Simulation summary

Compound	Case	Theory	Remark	Result
the reaction Al(CH3)2Cl* → Al(CH3)Cl* + CH3* on Al/Ir-terminated IrAl(110) precovered with 15.6 Ir per nm²	1.02 nm² cell	rev-vdW-DF2	this method missed its lab check on clean surfaces' barriers; further bonds break past the saddle	energy of the transition state relative to the gas-phase reactant -2.27 eV
reaction Co(acac)3* → Co(CH3C(O)CHC(CH2)O)(acac)2* + H* on Co/Si-terminated CoSi(100) precovered with 3.8 I per nm²	1.56 nm² cell, acac: acetylacetonate	RPBE//rev-vdW-DF2	the search may have missed a lower arrangement of the layer; any barrier to entering the layer is left out	energy of the transition state relative to the gas-phase reactant 3.75 eV
elementary step SiI3OC(CH3)(CHC(CH3)(O))* → SiI2OC(CH3)(CHC(CH3)(O))* + I* over the Co/Si-terminated CoSi2(110) slab	-	optB88-vdW//rev-vdW-DF2	the same calculation in rev-vdW-DF2 missed its lab check; the saddle has no imaginary mode on a rigid slab	energy of the transition state relative to the gas-phase reactant -2.01 eV
reaction Rh(MeCp)(chd)* → Rh(chd)* + (MeCp)* on Rh(111) precovered with 10.2 H per nm²	1.57 nm² cell, chd: 1,3-cyclohexadiene	rev-vdW-DF2	this method missed its lab check on clean surfaces' barriers; the path may rise further; any barrier to entering the layer is left out; only an estimate, as no saddle converged	energy of the transition state relative to the gas-phase reactant -0.69 eV
the reaction SiBr3N(CH3)2* → N(CH3)2* + SiBr3* on Mo/Si-terminated tetragonal MoSi2(110)	-	RPBE//rev-vdW-DF2	only an estimate, as no saddle converged	energy of the transition state relative to the gas-phase reactant 0.50 eV
step (CH3)3CNH2* → CH3C(CH2)(CH3)NH2* + H* on hfac-precovered Ir(111) (1.9 hfac/nm²)	1.61 nm² cell, hfac: hexafluoroacetylacetonate	optB88-vdW//rev-vdW-DF2	the same calculation in rev-vdW-DF2 missed its lab check on clean surfaces' barriers; any barrier to entering the layer is left out	energy of the transition state relative to the gas-phase reactant -1.39 eV
reaction Ru(chd)(CO)3* → Ru(chd)(CO)2* + CO* on Ru(0001) precovered with 7.5 CO per nm²	1.59 nm² cell, chd: 1,3-cyclohexadiene	RPBE//rev-vdW-DF2	-	energy of the transition state relative to the gas-phase reactant 0.87 eV; energy of the transition state less that on the clean surface, both relative to the gas 1.92 eV
the reaction RhCl3* → RhCl2* + Cl* on Si-terminated MnP-type RhSi(011) (axes b < a < c) precovered with 7.6 Cl per nm²	1.58 nm² cell	rev-vdW-DF2	this method missed its lab check on clean surfaces' barriers; the layer rearranges into a higher form than its reference, and a lower one may exist; any barrier to entering the layer is left out	energy of the transition state relative to the gas-phase reactant -2.51 eV
(CH3)3CNH2(a) → CH3C(CH2)(CH3)NH2(a) + H(a) on the Mo(110) surface with a preadsorbed fluorine density of 10.7 atoms/nm²	1.12 nm² cell	r2SCAN+rVV10//rev-vdW-DF2	the same calculation in rev-vdW-DF2 missed its lab check on clean surfaces' barriers; the layer has a lower arrangement that the search missed; the layer rearranges into a higher form than its reference, and a lower one may exist; any barrier to entering the layer is left out	energy of the transition state relative to the gas-phase reactant -0.80 eV
SiH3CH3(a) → SiH2CH3(a) + H(a) on Si-terminated t-WSi2(112) predosed to a coverage of 8.0 Cl atoms/nm²	1.24 nm² cell	RPBE//rev-vdW-DF2	the layer has a lower arrangement that the search missed; the surface itself rearranges; counts from the reactant's rearranged layer; the top may be too high, as its layer is in a higher form than the reactant's; may include a further rebuilding of the surface	energy of the transition state relative to the gas-phase reactant 2.80 eV
the reaction AlCl3* → AlCl2* + Cl* on Al-terminated Al3Ti(110) precovered with 10.0 Cl per nm²	1.4 nm² cell	rev-vdW-DF2	this method missed its lab check on clean surfaces' barriers; the layer has a lower arrangement that the search missed; the surface itself rearranges; the layer rearranges into a higher form than its reference, and a lower one may exist; may include a further rebuilding of the surface; only an estimate, as no saddle converged; a reactant or product has no intact minimum	energy of the transition state relative to the gas-phase reactant 2.33 eV; energy of the transition state less that on the clean surface, both relative to the gas 4.15 eV
AlH(CH3)2* dissociation to Al(CH3)2* and H* on the Al/Sc-terminated Al3Sc(111) surface at a preadsorbed N(CH3)2 coverage of 4.3 nm⁻²	1.16 nm² cell	r2SCAN+rVV10//rev-vdW-DF2	the same calculation in rev-vdW-DF2 missed its lab check on clean surfaces' barriers; any barrier to entering the layer is left out	energy of the transition state relative to the gas-phase reactant -1.53 eV
reaction Ru(Me-amd)2(CO)2* → Ru(CH3NC(CH3)NCH2)(Me-amd)(CO)2* + H* on Al-terminated RuAl(100) precovered with 1.9 CH3CH(CH2)CH3 per nm²	1.61 nm² cell, Me-amd: N,N'-dimethylacetamidinate	RPBE//rev-vdW-DF2	any barrier to entering the layer is left out	energy of the transition state relative to the gas-phase reactant 1.57 eV
the reaction Al(CH3)3* → Al(CH3)2* + CH3* on Al/Ni-terminated NiAl(110) precovered with 2.4 dmap per nm²	1.64 nm² cell, dmap: 1-dimethylamino-2-propoxide	optB88-vdW//rev-vdW-DF2	the same calculation in rev-vdW-DF2 missed its lab check on clean surfaces' barriers; the layer has a lower arrangement that the search missed; the saddle has no imaginary mode on a rigid slab; any barrier to entering the layer is left out	energy of the transition state relative to the gas-phase reactant -0.27 eV
SiH3CH3* → CH3* + SiH3* on TaSi2(10-12) with Si termination and a CH3O precoverage of 7.9 per nm²	1.53 nm² cell	r2SCAN+rVV10//rev-vdW-DF2	the same calculation in rev-vdW-DF2 missed its lab check on clean surfaces' barriers; the layer has a lower arrangement that the search missed; the barrier may be too high, as the path starts above the reactants' lowest state; the surface itself rearranges; counts from the reactant's rearranged layer; the top may be too high, as its layer is in a higher form than the reactant's; the search may have missed a lower arrangement of the layer; may include a further rebuilding of the surface	energy of the transition state relative to the gas-phase reactant 3.34 eV
the reaction SiH3N(CH3)2* → SiH2N(CH3)2* + H* on Si-terminated NbSi2(10-12) precovered with 3.9 CH3O per nm²	1.53 nm² cell	RPBE//rev-vdW-DF2	the layer rearranges into a higher form than its reference, and a lower one may exist; the top lies below the separated reactants or products	energy of the transition state relative to the gas-phase reactant -0.02 eV; energy of the transition state less that on the clean surface, both relative to the gas 0.46 eV
dissociation of adsorbed SiBr3N(CH3)2 into SiBr2N(CH3)2* and Br* on Si-terminated Mo5Si3(110)	-	RPBE//rev-vdW-DF2	-	energy of the transition state relative to the gas-phase reactant 0.98 eV
reaction Ti(N(CH3)2)3(Cp)* → Ti(cyclo[CCHCHCHCH])(N(CH3)2)3* + H* on Si/Ti-terminated C54-TiSi2(131) (axes a < b < c)	-	RPBE//rev-vdW-DF2	the barrier may be too low, as DFT didn't follow the whole path	energy of the transition state relative to the gas-phase reactant 0.48 eV
reaction AlH3(N(CH3)3)* → AlH3* + N(CH3)3* on Al/Co-terminated CoAl(110) precovered with 17.6 Co per nm²	0.91 nm² cell	rev-vdW-DF2	this method missed its lab check on clean surfaces' barriers; the barrier may be far too high, as the path may not begin at the reactant's lowest pose; the path may rise further; only an estimate, as no saddle converged; further bonds break past the saddle	energy of the transition state relative to the gas-phase reactant 0.39 eV
the reaction Ni(CH2CHCH2)2* → Ni(CH2CHCH2)* + CH2CHCH2* on Si-terminated NiSi2(111) precovered with 7.8 H per nm²	1.15 nm² cell	rev-vdW-DF2	this method missed its lab check on clean surfaces' barriers	energy of the transition state relative to the gas-phase reactant -1.24 eV; energy of the transition state less that on the clean surface, both relative to the gas 1.49 eV
reaction Pt(CH3)3(Cp)* → Pt(CH3)2(Cp)* + CH3* on Si-terminated PtSi(011) (axes b < a < c) precovered with 2.5 H per nm²	1.58 nm² cell	optB88-vdW//rev-vdW-DF2	the same calculation in rev-vdW-DF2 missed its lab check on clean surfaces' barriers; any barrier to entering the layer is left out; only an estimate, as no saddle converged	energy of the transition state relative to the gas-phase reactant -0.45 eV
reaction Al(CH3)3* → Al(CH3)2* + CH3* on Al-terminated θ-CuAl2(001) precovered with 3.8 (Cp) per nm²	1.83 nm² cell	optB88-vdW//rev-vdW-DF2	the same calculation in rev-vdW-DF2 missed its lab check on clean surfaces' barriers; the barrier may be far too high, as the path may not begin at the reactant's lowest pose; the surface itself rearranges; the layer rearranges into a higher form than its reference, and a lower one may exist; the search may have missed a lower arrangement of the layer	energy of the transition state relative to the gas-phase reactant 0.68 eV
reaction Al(N(CH3)2)2(Cp)* → Al(N(CH3)2)(Cp)* + N(CH3)2* on Al/Cu-terminated η2-CuAl(001) (axes b < c < a)	-	r2SCAN+rVV10//rev-vdW-DF2	the same calculation in rev-vdW-DF2 missed its lab check	energy of the transition state relative to the gas-phase reactant -2.60 eV
reaction Ni(iPr-amd)2* → Ni(CH3CH(CH3)NC(CH2)NCH(CH3)CH3)(iPr-amd)* + H* on Ni/Si-terminated NiSi(111) precovered with 0.6 iPr-amd per nm²	1.54 nm² cell, iPr-amd: N,N'-diisopropylacetamidinate	optB88-vdW//rev-vdW-DF2	the same calculation in rev-vdW-DF2 missed its lab check on clean surfaces' barriers	energy of the transition state relative to the gas-phase reactant -1.35 eV